Mg2LaPt2 (I4/mmm) was studied in SCAN+rVV10, where its formation energy equals -1.1 eV atom⁻¹.
In2O9Y4 (Cm) was studied in SevenNet-0+D3(BJ) (machine-learned potential), where its formation energy equals -2.9 eV atom⁻¹.